Calculated properties

crystal; case; functional; remark; lower bound of the atomic layer deposition temperature window, scanned over 50–400 °C [°C]
thermal ALD of Ni on Ni(111) from Ni[CH3C(NCH3)2]2, then N2H4; doses: 10 Pa for 2 s then 100 Pa for 10 s, with 5 s purges, Me-amd: N,N'-dimethylacetamidinate; a mean-field microkinetic model on optB88-vdW//rev-vdW-DF2 (worse than guessing on published processes); "this model missed its lab check; the model has no sink for the precursor's carbon, so any that stays limits growth; saturation is unsure, as dense layers rebuild the surface"; 350